Simulation summary

1. bare W(110), reaction Ta(NMe2)5 → Ta(NMe2)4* + NMe2* (Ta(NMe2)5 = pentakis(dimethylamido)tantalum) at a full inhibitor layer of butanethiol (bound by BuSH → C4H9* + S* + ½ H2; 2.7 per nm²), less one molecule per cell,, 1.48 nm² cell, gas at 10 Pa: transition-state theory on optB88-vdW//r2SCAN+rVV10 (remark: not checked against measurements; a product has no bond to the surface, and might desorb; from a constrained structure, not a true saddle; the inhibitors move aside, over an unknown barrier; with estimated vibrations) log10 of the reverse rate constant in s⁻¹ at 250 °C 4.6